Cs2MgZnF6 (space group Fm-3m)
functional: DFT-LDA
remark: doubtful: it includes the strain energy of another functional's geometry
excess enthalpy over a mechanical mixture of Pm-3m CsMgF3 and Pm-3m CsZnF3: 0.848 meV/atom

Mo6SnS8 Chevrel phase, V_S^0 center (3-fold site), relative to the pure elements, supercell of 30 atoms
functional: r2SCAN meta-GGA
remark: doubtful: it includes the strain energy of another functional's geometry
defect formation energy: 2.83 eV

Ge2Si3 (space group C2/m), (001) surface plane, film thickness: 5.4 Å, termination: H
functional: DFT (PBEsol)
E_vac − E_CBM: 3.12 eV

WCr2P3 (space group P-6m2), neutral W-on-Cr antisite, 24-atom cell, from the pure elements
functional: r2SCAN meta-GGA
remark: doubtful: it includes the strain energy of another functional's geometry
defect formation energy: 0.29 eV